1. zinc-blende ZnS(110) covered with one H<sub>2</sub>S per outermost Zn, of which one third are split into SH and H, reaction S-H* + TiCl4 → S-TiCl3* + HCl (first ligand exchange), 1.22 nm² cell: r2SCAN+rVV10 (remark: not checked against measurements; the reference surface relaxed to a lower form) reactant adsorption energy (negative if bound) -0.63 eV, net reaction energy including product desorption, from separated reactants to separated products 0.14 eV, energy of the separated products relative to the separated reactants, at the best site found -0.08 eV, reaction energy ΔE, separated reactants → adsorbed products (before desorption) -0.23 eV, desorption energy of the gaseous product 0.37 eV
2. clean AlAs(110), reaction H2Se(g) → SeH* + H* (dissociative adsorption; SeH goes to the Al atom and H to the As atom) at two bonded surface atoms (bare Al and bare As), 1.36 nm² cell: r2SCAN+rVV10 (remark: not checked against measurements) E<sub>ads</sub> before reaction (negative = bound) -1.09 eV, ΔE from reactants at infinite separation to product -1.38 eV
3. fluorinated anatase TiO2(101), with 5.2 terminal F and 5.2 bridging F per nm², etch step *TiF2 + HCl(g) → *TiF2-Cl + H (on 1 O) (HCl splitting its H-Cl bond), 1.16 nm² cell: HSE06-D3(BJ)//r2SCAN+rVV10 (remark: not checked against measurements) E<sub>ads</sub> of the reactant (negative if bound) -0.21 eV, energy of the product state with respect to the non-interacting reactants 1.24 eV, E<sub>product</sub>,min − E<sub>reactants</sub> for the same dissociation, product bonding not necessarily as written 0.90 eV
4. Ge(100)-(2×1):F with one F per dimer atom, etch step (*Ge)2(*GeF)GeF + H2O(g) → (*Ge)2(*GeF)Ge(OH) + HF(g) (H2O replacing F), 1.28 nm² cell: HSE06-D3(BJ)//r2SCAN+rVV10 with a ωB97M-V cluster correction (remark: not checked against measurements) E<sub>ads</sub> of the reactant (negative if bound) -0.67 eV, reaction energy ΔE<sub>r</sub> (free reactants → free products) 0.15 eV, energy of the adsorbed products relative to the separated reactants -0.40 eV, desorption energy of the gas-phase product 0.55 eV
5. clean (110)-oriented InSb surface, reaction Ga(C2H5)3(g) → Ga(C2H5)2* + C2H5* (dissociative adsorption; Ga(C2H5)2 goes to the Sb atom and C2H5 to the In atom) at two bonded surface atoms (bare In and bare Sb), 1.80 nm² cell: RPBE//r2SCAN+rVV10 (remark: not checked against measurements) reactant adsorption energy (negative if bound) 0.51 eV, overall reaction energy, from the separated reactants to the product 0.07 eV
6. (100) surface of Si<sub>0.5</sub>Ge<sub>0.5</sub> in the 2×1 reconstruction with one F at each end of every dimer, etch step (*Ge)(*Si)(*SiF)GeF + HF(g) → (*Si)(*SiF)GeF2 + *GeH (HF breaking the Ge-Ge back bond), at the Ge that starts bonded to F at 1.75, Si at 2.40, Si at 2.47 and Ge at 2.43 Å, whose 2.43 Å bond breaks, 1.22 nm² cell: r2SCAN+rVV10 (remark: not checked against measurements; one random arrangement of the alloy) E<sub>ads</sub> of the reactant (negative if bound) -0.56 eV, energy of the product state with respect to the non-interacting reactants 0.19 eV
7. hydroxylated hexagonal La2O3(0001), with 10.0 OH per nm², reaction O-H* + La(iPrCp)3 → O-La(iPrCp)2* + iPrCpH (first ligand exchange), 1.20 nm² cell: r2SCAN+rVV10 (remark: not checked against measurements) reactant adsorption energy (negative if bound) -2.22 eV, net reaction energy including product desorption, from separated reactants to separated products -0.98 eV, energy of the separated products relative to the separated reactants, at the best site found -1.30 eV, reaction energy ΔE, separated reactants → adsorbed products (before desorption) -1.71 eV, desorption energy of the gaseous product 0.73 eV
8. α-cristobalite SiO<sub>2</sub>(101) terminated by 4.9 non-geminal single silanol groups per nm², reaction O-GaCl2* + Sb(SiMe3)3 → O-GaCl(Sb(SiMe3)2)* + SiMe3Cl (ligand swap with a co-reactant; following O-H* + GaCl3 → O-GaCl2* + HCl; the grafted Ga is bonded to one O and one OH of the surface), 1.63 nm² cell: r2SCAN+rVV10 (remark: not checked against measurements) reactant adsorption energy (negative if bound) -1.44 eV, net reaction energy including product desorption, from separated reactants to separated products -0.55 eV, energy of the separated products relative to the separated reactants, at the best site found -1.01 eV, reaction energy ΔE, separated reactants → adsorbed products (before desorption) -1.23 eV, desorption energy of the gaseous product 0.68 eV
9. amorphous AlF3, ligand transfer F* + Hacac → acac* + HF, which hands acac to a top Al atom (originally bonded to 5 F), 1.39 nm² cell: ωB97M-V//r2SCAN+rVV10 (remark: not checked against measurements; one site of one small amorphous model) reactant adsorption energy before reaction (negative means binding) -2.19 eV, reaction energy before product desorption, relative to the separated reactants -1.05 eV, energy change of reaction at infinite separation of reactants and products, using the lowest-energy form of the surface found -0.57 eV
10. hydroxylated α-Al<sub>2</sub>O<sub>3</sub>(0001) surface with 15.3 nm⁻² of bridging OH, reaction O-H* + TiBr4 → O-TiBr3* + HBr (first ligand exchange), 1.37 nm² cell: rev-vdW-DF2//r2SCAN+rVV10 (remark: not checked against measurements) E<sub>ads</sub> before reaction (negative = bound) -1.39 eV, reaction energy after byproduct desorption, relative to the separated reactants -0.62 eV, E(separated products) − E(separated reactants) at the best site found -1.20 eV, ΔE (separated reactants → adsorbed products, before desorption) -1.08 eV, desorption energy of the gas-phase product 0.46 eV
11. β-Si<sub>3</sub>N<sub>4</sub>(0001) terminated with 6.0 NH<sub>2</sub> and 6.0 NH groups per nm², reaction N-SiH2(NEt2)* + NH2 → N-SiH2(NEtCHMe)* + NH3 (hydrogen abstraction by a radical; following N-H* + SiH2(NEt2)2 → N-SiH2(NEt2)* + HNEt2; the grafted Si is bonded to one NH of the surface), 1.50 nm² cell: rev-vdW-DF2//r2SCAN+rVV10 (remark: not checked against measurements; no other adsorption site was searched) E<sub>ads</sub> before reaction (negative = bound) -0.23 eV
12. hydrogen-covered AlN(0001), reaction AlCH3(g) + H* → AlH(CH3)* (insertion in a surface bond) at a surface Al atom, H on three top atoms in four, 1.00 nm² cell: r2SCAN+rVV10 (remark: not checked against measurements) reactant adsorption energy (negative if bound) -3.32 eV, overall reaction energy, from the separated reactants to the product -3.01 eV
13. a-InGaZnO<sub>4</sub> at a surface coverage of 6.9 OH/nm², reaction O-SiMe2(NMe2)* + H2O → O-SiMe2(OH)* + HNMe2 (co-reactant's ligand exchange; following O-H* + SiMe2(NMe2)2 → O-SiMe2(NMe2)* + HNMe2; the grafted Si is bonded to one O of the surface), 1.16 nm² cell: rev-vdW-DF2//r2SCAN+rVV10 (remark: not checked against measurements; one patch of a glass that a learned potential made) E<sub>ads</sub> before reaction (negative = bound) -0.69 eV, reaction energy after byproduct desorption, relative to the separated reactants -0.32 eV, E(separated products) − E(separated reactants) at the best site found -0.37 eV
14. pristine β-Ga<sub>2</sub>O<sub>3</sub>(010), etch step CH3F(g) → CH3 (on 1 O) + F (on 2 Ga), with the surface's Ga-O parted (CH3F breaking its C-F bond), 1.37 nm² cell: rev-vdW-DF2//r2SCAN+rVV10 (remark: not checked against measurements; the surface is metastable, as it has a lower form) E<sub>ads</sub> of the reactant (negative if bound) -0.70 eV, energy of the product state with respect to the non-interacting reactants -1.88 eV
15. InF<sub>3</sub>(01-12) facet, ligand transfer F* + Al(C2H5)3 → C2H5* + AlF(C2H5)2, which hands C2H5 to a top In atom (originally bonded to 6 F), 1.17 nm² cell: RPBE//r2SCAN+rVV10 (remark: not checked against measurements) reactant adsorption energy before reaction (negative means binding) -0.95 eV, reaction energy ΔE = E(separated products) − E(separated reactants) -0.70 eV, reaction energy before product desorption, relative to the separated reactants -0.95 eV, product desorption energy 0.24 eV, energy change of reaction at infinite separation of reactants and products, using the lowest-energy form of the surface found -0.55 eV
16. clean (110)-oriented GaSb surface, reaction H2S(g) → SH* + H* (dissociative adsorption; SH goes to the Ga atom and H to the Sb atom) at two bonded surface atoms (bare Ga and bare Sb), 1.58 nm² cell: ωB97M-V//r2SCAN+rVV10 (remark: not checked against measurements) reactant adsorption energy (negative if bound) -0.72 eV, overall reaction energy, from the separated reactants to the product -0.79 eV
17. otherwise bare GaAs(111)A-(2 × 2) surface, reaction PH3(g) + Cl* → PH2* + HCl(g) (exchange with a surface group; the molecule's H atom bonds to the surface group's Cl atom, and the rest of the molecule stays on the surface) at a surface Ga atom, a neighbouring As bears H, 1.66 nm² cell: rev-vdW-DF2//r2SCAN+rVV10 (remark: not checked against measurements) reactant adsorption energy (negative if bound) -0.59 eV, net reaction energy including product desorption, from separated reactants to separated products 1.12 eV, reaction energy ΔE, separated reactants → adsorbed products (before desorption) 0.78 eV, desorption energy of the gaseous product 0.35 eV
18. (100) face of β-ZrF<sub>4</sub>, ligand transfer F* + SiCl3(CH3) → Cl* + SiFCl2(CH3), which hands Cl to a top Zr atom (originally bonded to 6 F), 1.54 nm² cell: r2SCAN+rVV10 (remark: not checked against measurements) reactant adsorption energy before reaction (negative means binding) -0.71 eV, reaction energy ΔE = E(separated products) − E(separated reactants) -0.27 eV, reaction energy before product desorption, relative to the separated reactants -0.80 eV, product desorption energy 0.54 eV
19. clean MgO(100), reaction NH3 → NH2* + H* (dissociative adsorption), 1.41 nm² cell: ωB97M-V//r2SCAN+rVV10 (remark: not checked against measurements) reactant adsorption energy (negative if bound) -0.64 eV
20. monolayer MoS<sub>2</sub> with one in 16 top-layer S atoms missing, etch step CH3F(g) → CH3 (near the surface, with no covalent bond to it) + F (on 2 Mo) (CH3F breaking its C-F bond), 1.40 nm² cell: HSE06-D3(BJ)//r2SCAN+rVV10 (remark: not checked against measurements) E<sub>ads</sub> of the reactant (negative if bound) -0.24 eV, energy of the product state with respect to the non-interacting reactants 0.38 eV
21. otherwise H-terminated 3C-SiC(001)-(2×1) surface, reaction N2(g) → N2* (addition to dangling bonds; one N atom bonds to each site) at the two atoms of one dimer (bare Si and bare Si), 1.52 nm² cell: RPBE//r2SCAN+rVV10 (remark: not checked against measurements; one of the step's bonds has already formed) reactant adsorption energy (negative if bound) 0.19 eV
22. hydroxylated rutile SnO<sub>2</sub>(110) (4.7 terminal OH nm⁻², 4.7 bridging OH nm⁻²), reaction OH* + H2S → SH* + H2O (surface group's replacement), 1.29 nm² cell: rev-vdW-DF2//r2SCAN+rVV10 (remark: not checked against measurements; sensitive to the slab's thickness) reactant adsorption energy (negative if bound) -0.36 eV, net reaction energy including product desorption, from separated reactants to separated products -0.14 eV, reaction energy ΔE, separated reactants → adsorbed products (before desorption) -0.39 eV, desorption energy of the gaseous product 0.25 eV
23. hydroxylated monoclinic HfO2(-111), with 2.3 terminal OH, 2.3 bridging OH and 2.3 H2O per nm², reaction O-H* + AlMe3 → O-AlMe2* + CH4 (first ligand exchange), 1.31 nm² cell: RPBE//r2SCAN+rVV10 (remark: not checked against measurements; other bonds change too) reactant adsorption energy (negative if bound) -0.23 eV
24. otherwise H-terminated diamond (110) surface, reaction NH3(g) → NH2* + H* (dissociative adsorption) at two bonded surface atoms (bare C and bare C), 1.07 nm² cell: r2SCAN+rVV10 (remark: not checked against measurements) reactant adsorption energy (negative if bound) -0.25 eV, overall reaction energy, from the separated reactants to the product -1.96 eV
25. H-terminated Si(001)-(2×1) except at the reaction site, reaction Si3H8(g) → Si3H7* + H* (dissociative adsorption) at neighbouring atoms of two dimers in one row (bare Si and bare Si), 2.36 nm² cell: RPBE//r2SCAN+rVV10 (remark: not checked against measurements) reactant adsorption energy (negative if bound) 0.28 eV, overall reaction energy, from the separated reactants to the product -1.94 eV
26. monoclinic ZrO<sub>2</sub>(-111) hydroxylated to 2.3 terminal OH/nm² and 2.3 bridging OH/nm², with 2.3 H<sub>2</sub>O/nm², reaction O-H* + Si2Cl6 → O-Si(SiCl3)Cl2* + HCl (first ligand exchange; SiCl3 = trichlorosilyl), 1.33 nm² cell: r2SCAN+rVV10 (remark: not checked against measurements) E<sub>ads</sub> before reaction (negative = bound) -0.65 eV, E(separated products) − E(separated reactants) at the best site found -0.96 eV
27. LiF(100), ligand transfer F* + HI → I* + HF, which hands I to a top Li atom (originally bonded to 5 F), 1.18 nm² cell: rev-vdW-DF2//r2SCAN+rVV10 (remark: not checked against measurements) reactant adsorption energy before reaction (negative means binding) -0.21 eV
28. otherwise unpassivated InAs(110) surface, reaction AsH3(g) + CH3* → AsH2* + CH4(g) (exchange with a surface group; the molecule's H atom bonds to the surface group's C atom, and the rest of the molecule stays on the surface) at a surface In atom, a neighbouring As bears H, 1.57 nm² cell: rev-vdW-DF2//r2SCAN+rVV10 (remark: not checked against measurements) reactant adsorption energy (negative if bound) -0.49 eV, net reaction energy including product desorption, from separated reactants to separated products -1.11 eV, reaction energy ΔE, separated reactants → adsorbed products (before desorption) -1.29 eV, desorption energy of the gaseous product 0.18 eV
29. H-terminated InN(0001)-(2×2) with N adatoms, reaction NH2(g) + H* → NH3(g) (abstraction by a radical) at a surface N adatom, 1.30 nm² cell: HSE06-D3(BJ)//r2SCAN+rVV10 (remark: not checked against measurements; the surface has already gained unpaired spins) reactant adsorption energy (negative if bound) -1.35 eV
30. clean Pt(111), reaction Pt(MeCp)Me3 → C9H15Pt* + H* (dissociative adsorption), 1.07 nm² cell: r2SCAN+rVV10 (remark: not checked against measurements; a more strongly bound state lies off this path; its electronic state is in doubt) reactant adsorption energy (negative if bound) -1.49 eV
31. LaF<sub>3</sub>(0001) facet, ligand transfer F* + HfCl4 → Cl* + HfFCl3, which hands Cl to a top La atom (originally bonded to 9 F), 1.33 nm² cell: HSE06-D3(BJ)//r2SCAN+rVV10 (remark: not checked against measurements) reactant adsorption energy before reaction (negative means binding) -2.11 eV, reaction energy ΔE = E(separated products) − E(separated reactants) -0.42 eV, reaction energy before product desorption, relative to the separated reactants -2.27 eV, product desorption energy 1.85 eV
32. TiN(111), with a full layer of NH in the places of the next N, reaction N-H* + Zr(NMe2)4 → N-Zr(NMe2)3* + HNMe2 (first ligand exchange), 0.93 nm² cell: rev-vdW-DF2//r2SCAN+rVV10 (remark: not checked against measurements) reactant adsorption energy (negative if bound) -0.83 eV, net reaction energy including product desorption, from separated reactants to separated products -0.89 eV, energy of the separated products relative to the separated reactants, at the best site found -1.27 eV, reaction energy ΔE, separated reactants → adsorbed products (before desorption) -0.88 eV, desorption energy of the gaseous product -0.01 eV